Calculated properties

GaSiO3 (P4_32_12, #96) by r2SCAN => heat of formation -2.35 eV/atom
C (Immm, #71) by r²SCAN+rVV10 => heat of formation 0.43 eV/atom; vs measured: C (diamond, Fd-3m): formation enthalpy = 1.9 kJ/mol (298 K)
NbSeBr3 (P2/c, #13) by r²SCAN+rVV10 => heat of formation -0.99 eV/atom
Cs24Pr7LuSb16O48 (P-3m1, #164) by r2SCAN => heat of formation -2.10 eV/atom
KScS2 (R-3m, #166) by r²SCAN+rVV10 => heat of formation -2.06 eV/atom
AgCdGaSe3 (Cm, #8) by r²SCAN+rVV10 => heat of formation -0.56 eV/atom
Zr3S (P42/n) by r2SCAN => heat of formation -0.90 eV/atom
CsLaMo2O8 (C2/c) by HSE06 => heat of formation -2.42 eV/atom
CsCl-type SrTe (Pm-3m, #221) by r²SCAN+rVV10 => heat of formation -1.79 eV/atom
Bi4As2Se3 (P-3m1, #164) by HSE06+D3 => heat of formation -0.22 eV/atom
SmHfF7 (P2_1, #4) by r2SCAN => heat of formation -4.26 eV/atom
Sr5Ni2Bi (I4/mcm, #140) by r2SCAN => heat of formation -0.28 eV/atom
Cr2SiO4 (Fddd, #70) by r²SCANh => heat of formation -2.45 eV/atom
MoCl3 (P-31c, #163) by r²SCAN+U+rVV10 => heat of formation -1.31 eV/atom; vs measured: MoCl3 (phase not stated): formation enthalpy = -92.5 kcal/mol (298 K)
SmGeO (R-3m) by r2SCAN => heat of formation -2.36 eV/atom
Ag16Ga7Al8AsS32 (I-4, #82) by r²SCANh => heat of formation -0.76 eV/atom
U8Ge23 (P4/mmm, #123), spin-unpolarized by r2SCAN => heat of formation -0.24 eV/atom
Hg4BeSe5 (I-4, #82) by r²SCAN+rVV10 => heat of formation -0.35 eV/atom
Sr7Mg16TiO24 (Fmm2) by r2SCAN => heat of formation -2.84 eV/atom
PtGeSe (Pca21) by r²SCANh => heat of formation -0.66 eV/atom
PbCd11(CN2)12 (C2/m, #12) by B3LYP => heat of formation 0.10 eV/atom
RbNaO (P4/nmm, #129) by r2SCAN => heat of formation -1.21 eV/atom
MnSiO3 (C2/c, #15) by HSE06 => heat of formation -2.56 eV/atom; vs measured: MnSiO3 (rhodonite, P-1): formation enthalpy = -1320.9 kJ/mol (298.15 K)
ZrTa3B4 (Pmm2, #25) by r2SCAN => heat of formation -0.84 eV/atom